Relaxed structures from a DFT study of the aqueous cleavage of the Si-H bond of SiH(SiH3)F-H (a cluster model of silicon) by HF2⁻; 3 further explicit waters

They can include metastable forms and fragments. Learned potentials proposed many of the starting structures.

The reactants' complex (3 F, 12 H, 3 O and 2 Si atoms, charge -1, singlet), relaxed in B3LYP-D4 in a continuum of water:
20
pbc="F F F"
F 0.547 1.219 -3.14
Si 0.571 1.043 -1.482
Si 2.8 0.511 -0.981
H -0.415 -0.038 -1.278
F -1.24 -2.839 1.058
F 0.573 -1.686 1.833
O -2.346 1.203 1.16
O -3.026 -1.218 -0.099
O 0.449 0.787 1.021
H 0.106 2.37 -1.03
H 2.886 -0.838 -0.364
H 3.367 1.502 -0.03
H 3.643 0.513 -2.209
H -0.349 -2.278 1.44
H -1.368 1.137 1.162
H -2.632 0.373 0.716
H -2.75 -1.122 -1.023
H -2.368 -1.839 0.296
H 0.545 -0.142 1.364
H 1.007 1.343 1.587

The products' complex (3 F, 12 H, 3 O and 2 Si atoms, charge -1, singlet), relaxed in B3LYP-D4 in a continuum of water:
20
pbc="F F F"
F 1.673 0.709 -1.011
Si 2.134 -0.165 0.458
Si 0.784 1.207 1.816
H -0.846 -1.835 -3.094
F 2.584 -1.066 1.873
F 1.443 -1.536 -0.19
O -2.509 0.095 -0.069
O -1.216 -2.279 0.588
O -0.822 1.279 -1.878
H 3.558 0.041 0.104
H -0.184 0.382 2.593
H 1.635 1.916 2.816
H 0.005 2.247 1.09
H -1.68 -1.437 0.372
H -1.91 0.563 -0.703
H -2.563 0.679 0.702
H -0.988 -2.025 -2.371
H -0.293 -2.113 0.329
H 0.095 1.093 -1.575
H -0.9 2.245 -1.852

An intermediate (3 F, 12 H, 3 O and 2 Si atoms, charge -1, singlet), relaxed in B3LYP-D4 in a continuum of water:
20
pbc="F F F"
F 3.046 -2.052 -0.453
Si 1.868 -0.885 -0.059
Si 2.762 0.959 -1.201
H 0.707 -1.595 -0.643
F -3.254 -1.338 1.287
F -3.51 -0.37 -0.765
O 0.367 0.594 0.536
O -1.405 1.088 -1.445
O -1.093 -0.463 2.54
H 2.03 -0.96 1.41
H 3.259 1.976 -0.234
H 1.728 1.615 -2.048
H 3.9 0.582 -2.084
H -3.386 -0.857 0.26
H -0.287 0.792 -0.188
H -0.174 0.244 1.295
H -2.2 0.535 -1.239
H -1.054 0.731 -2.275
H -1.925 -0.786 2.111
H -1.381 0.189 3.196
